Calculated properties

crystal; symmetry; system; theory; strain normal to the (0001) plane [%]
AlNi2PtSc4; R-3m; (0001)-plane biaxial strain: -1.5%; r2SCAN; 1.487
Cl2GeLa2; R-3m; (0001)-plane biaxial strain: +1.6%; HSE06+D3; -1.318
Hf3SnSe7Te; P3m1; +0.8% biaxial strain in the (0001) plane; r²SCAN+rVV10; -0.451
AlAs2In2Sb; P-3m1; (0001)-plane biaxial strain: -1%; r2SCAN; 0.965
Pt2Se10Sn3; P-3m1; (0001)-plane biaxial strain: -1%; r²SCAN+D3(BJ); 1.317
Hg2Cd4S3Se3; P3m1; -0.8% biaxial strain in the (0001) plane; HSE06; 0.675
CoMn5Ni; R3m; (0001)-plane biaxial strain: +1%; r2SCAN; -0.569
Pb4SnSe2Te3; R-3m; +0.75% biaxial strain in the (0001) plane; HSE06; -0.764
Bi3Se4; R-3m; -2% biaxial strain in the (0001) plane; r²SCAN+D3(BJ); 3.095
B2Fe3U; P6/mmm; (0001)-plane biaxial strain: +1.5%; r2SCAN; -0.879
Mo2Si; P-31m; -1.5% biaxial strain in the (0001) plane; r2SCAN; 2.040
C2Cr3N3Ta2; P3m1; (0001)-plane biaxial strain: -2.25%; r2SCAN; 0.982